gaseous AlCl3(CO), name: carbonyltrichloroaluminium / PBE0-D3(BJ)//ωB97X-D3(BJ) (remark: not checked against measurements) / ionization energy without geometry relaxation 10.97 eV / adiabatic IP 10.64 eV / electron affinity at the fixed neutral geometry 0.56 eV / adiabatic electron affinity (AEA) 1.77 eV / VDE (anion) 2.92 eV